DFT results

| Compound | Space group | System | Method | Remark | Result |
|---|---|---|---|---|---|
| amorphous InGaZnO4 | - | O atom (bonded to 1 Ga and 3 Zn; 2.94 Å from the defect) at an O vacancy with one H 2.2 Å away (charge -1; as H on metal; the missing O was bonded to 1 In, 1 Ga and 1 Zn; the metals nearest to the vacant site are In at 1.6 Å, Ga at 1.7 Å, Zn at 2.5 Å, Zn at 2.7 Å and Ga at 3.7 Å) | DFT-r2SCAN | such values missed their lab check; a learned potential made the glass; metals trap two of the electrons, and in HSE06 such forms are almost never as stable as charge +1 | ¹⁷O quadrupolar coupling constant C_Q -2.15 MHz; η_Q 0.06 |
| tin on the silicon site near the Si4O5N2/silicon(001) interface | - | 1.2 Å from interface 2 in a-Si4O5N2, coordinated by 1 N and 3 O | DFT-HSE06 | one site in one model | net spin moment, q = -2 0.00 μB; shortest bond length of the Sn atom, to O, charge state -2 2.056 angstrom; IAO partial charge on Sn (charge state -2) 0.91 e |
| Si dangling bond (backed by three O) with added Cl near the interface of SiO2 on Si0.75Ge0.25(001) strained to Si | - | at a depth of 3.6 Å in amorphous SiO2 from interface 2 | DFT-r2SCAN | one site in one model; shallow levels aren't counted; a lower structure may be missing | stable charge state across the Si0.75Ge0.25 band gap 0.00 e |
| Ru | P6_3/mmc, no. 194 | random distribution of Zr on the Ru sublattice, defect-to-lattice-site ratio 12.0:100, frozen ions, orientationally averaged | r2SCAN + Kubo-Greenwood on PBEsol geometries | - | ρ_0 53.5 micro-ohm cm; specific residual resistivity of the defects ρ_0/c 4.5 μΩ cm per % of sites |
| the reaction AlH(CH3)2* → Al(CH3)2* + H* on Al-terminated θ-CuAl2(001) precovered with 2.2 dmap per nm² | - | 1.83 nm² cell, dmap: 1-dimethylamino-2-propoxide | rev-vdW-DF2 | this method puts whole depositions too far uphill; the layer rearranges into a higher form than its reference, and a lower one may exist; the surface itself rearranges | reaction energy for separately adsorbed reactants and products 0.13 eV |
| CoSi2(111)/bcc Ta(110) coincidence interface with Si-terminated CoSi2, B on a Si site | - | solute coverage 1 atom per 1.22 nm², 5:8 coincidence cell, 24.7° rotation, Ta strained 0.5% and -1.5% | DFT-PBEsol | not checked against measurements; an idealized interface, with no sites tried inside the Ta | impurity segregation energy at the most favourable site with respect to a substitutional lattice site in bulk CoSi2 (negative = exothermic) -1.34 eV |
| 4H-SiC | - | complex formed by Mg at the Si position and an interstitial F atom, 4H polytype, charge 0, Cs symmetry, atom: the defect's F, with 1 C and 1 Mg as neighbours | DFT-r2SCAN | - | Einstein frequency along the stiffest axis (all other atoms fixed) 767 cm-1; Einstein-oscillator wavenumber ν̃_E for one atom vibrating along its second-stiffest axis in an otherwise rigid lattice 274 cm-1; single-atom vibrational frequency in the softest direction with all other atoms frozen 147 cm-1 |
| monoclinic ZrO2 | - | complex formed by Si at the Zr position and Y at the Zr position, charge 0, spin 1/2, about C1 symmetry, nucleus: O with 3 Zr at 2.12 to 2.27 Å and 1 O at 2.18 Å, with the most spin | DFT-HSE06 | a lower, rearranged state exists | ¹⁷O A-tensor eigenvalue of smallest magnitude 59.7 MHz; oxygen-17 hyperfine interaction tensor eigenvalue with the middle absolute value 60.1 MHz; ¹⁷O principal hyperfine coupling constant (largest in magnitude) -235 MHz; core spin-polarisation contribution to A_iso(¹⁷O) 85.1 MHz |
| a single Pt adatom at a close-packed step of Ir(100) | - | - | transition-state theory on r2SCAN+rVV10 | this method missed its lab check on barriers | rate constant k(25 °C) per path for descent of the step by hopping 1e-09 s⁻¹; rate constant k(100 °C) per path for descent of the step by hopping 2e-05 s⁻¹; rate constant k(250 °C) per path for descent of the step by hopping 1.6 s⁻¹; rate constant k(400 °C) per path for descent of the step by hopping 800 s⁻¹ |
| Cl segregated to the coincidence interface between Ru(0001) and N-terminated TaN(0001) in the WC structure | - | areal solute density 1/1.01 nm⁻², commensurate 16:13 surface cells, θ = 13.9°, ε(TaN) = 2.2%, 2.2% | DFT-PBEsol | not checked against measurements; an idealized interface, with no sites tried inside the TaN | ΔE_seg for the most stable segregation site, bulk Ru substitutional reference (negative = attractive) -2.20 eV |
| amorphous In-Ga-Zn oxide (In:Ga:Zn = 1:3:6) | - | O atom (bonded to 1 In, 2 Ga and 1 Zn; 2.86 Å from the defect) at an O vacancy holding one H (charge +1; as H on metal; the missing O was bonded to 2 Ga and 1 Zn; nearest metals Ga at 1.8 Å, Ga at 1.8 Å, Zn at 2.6 Å, Zn at 3.2 Å and Ga at 3.4 Å) | LAK on r2SCAN geometries | such values missed their lab check; a learned potential made the glass; the sign means little, as η is near 1 | ¹⁷O quadrupolar coupling constant C_Q -4.05 MHz |
| zero-bias MIM junction of FE ZrO2(001) (Pca2_1) with Mo(110) on both sides | - | 8 cation planes thick, bcc Mo strained to fit the film, abrupt single-domain model, polarization counted from cubic fluorite, with 1/2 O removed for each outermost cation at its top interface, polarized away from the top interface | TASK on r2SCAN+rVV10 geometries | not checked against measurements | out-of-plane electric field E_film (negative if opposed to the polarization P) 0.5 MV/cm |
| the gas-phase dissociation Co(MeCp)(C4H6) → Co(MeCp) + 1,3-C4H6 | - | ligand: butadiene | B2GP-PLYP-D3(BJ)//ωB97X-D3(BJ) | not checked against measurements | energy required to break the bond at T = 0 K 3.50 eV |
| a-InZnO (In:Zn = 1:2) | - | O atom (bonded to 4 In; 3.22 Å from the defect) at an O vacancy holding two H (charge +2; as one H on metal and a hydroxyl; the missing O was bonded to 2 In and 2 Zn; nearest metals Zn at 1.9 Å, In at 2.4 Å, Zn at 2.7 Å, In at 2.7 Å and Zn at 3.1 Å) | DFT-r2SCAN | not checked against measurements; a learned potential made the glass; without the cell's charged background, about 0.2 eV higher per unit of positive charge; with the core hole its sign may differ | ΔE_B(O 1s, initial state) with respect to the pristine-film O average 0.00 eV; change in the atom's initial-state O 1s binding energy on introducing the defect 0.09 eV |
| rocksalt PbS | - | Br at the S position, under the most favourable growth conditions for the dopant, Δμ_Br = -1.59 eV and Δμ_S = -1.34 eV relative to the elemental phases | r2SCAN+rVV10 with HSE06 band edges | not checked against measurements | formation energy E_f of the defect with charge +1 for a Fermi level at the top of the valence band -0.35 eV; defect formation energy with E_F halfway between the VBM and CBM 0.05 eV |
| (2×1)-reconstructed Si(100) surface with each dimer atom capped by one F | - | surface Si atom (bonded to F and 3 Si, and to N of the adsorbate; 1.2 Å below the adsorbate-free surface's top heavy atom) beside intact adsorbed HfCp(NMe2)3, adsorption density 0.85 nm⁻² | r2SCAN on r2SCAN+rVV10 geometries | partly dissociated, with a bond stretched by over 18%; at best metastable, as a reacted form is lower | Q_Bader of Si (ground state) 1.25 e; Si Bader charge (core-hole state, incl. hole charge) 0.14 e |